First-principles data

## titanium disilicide (010) (Cmcm) deposited on indium fluoride (11-20) (R-3c), coincidence cell 2
r²SCAN+rVV10 with HSE06 band edges results
remark: this method failed a lab check: a barrier's change between two metals on one substrate
barrier height ΦBn: 0.152 eV
barrier height ΦBp: 6.29 eV

## GaIn4N5 in P21, #4
DFT (r2SCAN) results
mh* along the heaviest direction: 1.67 m_e
vertical energy spacing from the valence band edge to the next band below: 0.00 eV
smallest energy separation to the next band among states near the valence band maximum: 0.00 eV
energy separation between the VBM and the opposite-spin valence band edge: 0.00 eV

## single-layer tungsten diselenide contacted by silver(111)
r²SCAN+rVV10 with HSE06 band edges results
remark: this method failed a lab check: a barrier's change between two contacts, against spectra
barrier height ΦBn: 0.518 eV
barrier height ΦBp: 1.23 eV

## film of dihafnium sulfide (0001) (P63/mmc) on SrCaSn(001) (Pnma)
r²SCAN+rVV10 results
remark: this method failed a lab check: work of separation
work of separation: 1.79 J/m^2

## rock-salt zirconium carbide, (100) facet
DFT (r2SCAN) results
surface energy γ: 1.71 J/m^2
measured: ZrC (Fm-3m): mean surface energy = 0.9 J/m²

## Ca2Hf3O8 in C2/m, #12
hybrid DFT (HSE06) results
computed smallest direct gap: 5.96 eV

## film of tantalum oxynitride (100) (P21/c) on hafnium oxide (100) (Pca21)
r²SCAN+rVV10 results
work of separation: 2.84 J/m^2
shortest nearest-neighbor distance across the interface: 1.94 angstrom
interface dipole potential: 0.258 eV

## LaO6ScSiSr in F-43m, #216, (311) facet
DFT (r2SCAN) results
surface energy γ: 1.37 J/m^2

## Cu2Mg11S12 in R-3m, #166
DFT (r2SCAN) results
cell volume per atom: 17.2 Å³ per atom

## InOSc3 in P63/mmc, #194
DFT (r2SCAN) results
rigidity modulus: 61 GPa
elastic modulus (E): 148 GPa

## indium arsenide/In0.25Al0.625Ga0.125As0.375Sb0.625 interface, strained to InP (001)
HSE06+SOC results
band offset CBM(second layer) − CBM(first layer): 1.18 eV
band offset VBM(first layer) − VBM(second layer): -0.246 eV
computed bandgap of the first layer: 0.319 eV
computed bandgap of the second layer: 1.25 eV

## TiN(001) on Al-ended V2AlC(0001) (211 MAX structure)
r²SCAN+rVV10 results
work of separation: 1.51 J/m^2
work of adhesion Wad (at most 2γ_metal): 1.51 J/m^2
contact angle: 98.7 deg
equilibrium interface separation deq: 2.38 angstrom

## film of yttrium tantalate (001) (P2/c) on Y2MoO6(010) (C2/c), coincidence cell 2
r²SCAN+rVV10 results
work of separation: 2.48 J/m^2
shortest nearest-neighbor distance across the interface: 2.20 angstrom
interface dipole potential: 0.408 eV

## P63/mmc V2AlC(0001) on Fd-3m LaRu2(111)
r²SCAN+rVV10 results
work of separation: 3.32 J/m^2
shortest nearest-neighbor distance across the interface: 2.22 angstrom
junction contact potential: 2.69 eV

## YHf2Zr6Al3 in P4mm
DFT (r2SCAN) results
cell volume per atom: 21.4 Å³ per atom

## molybdenum dioxide (100) (P42/mnm) deposited on silica(10-10) (P3221)
r²SCAN+rVV10 with HSE06 band edges results
remark: this method failed a lab check: a barrier's change between two metals on one substrate
barrier height ΦBn: 4.01 eV
barrier height ΦBp: 3.85 eV